DFT results

| Formula | Space group | System | Theory | Average outward displacement of the defect's nearest neighbors [angstrom] | max. displacement of host atoms [angstrom] |
|---|---|---|---|---|---|
| CaLaBi6 | P4/mmm | neutral Bi vacancy (next to 8 Bi and 4 La), 32-atom cell | DFT-r2SCAN | -0.032 | 0.150 |
| FeCo3Al2 | P4/mmm, no. 123 | neutral vacant iron site, 24-atom cell | DFT-r2SCAN | -0.030 | 0.040 |